DFT results

| compound | space group | theory | computed Eg [eV] |
|---|---|---|---|
| Ga₂Se₂Te | R-3m | vdW-DF | 0.00 |